| Compound | Symmetry | Method | Lattice constant a [Å] | Lattice constant b [Å] | Lattice constant c [Å] |
|---|---|---|---|---|---|
| intermetallic RbGa₃ | F222, orthorhombic | DFT (PBE) | 9.090 | 9.097 | 15.25 |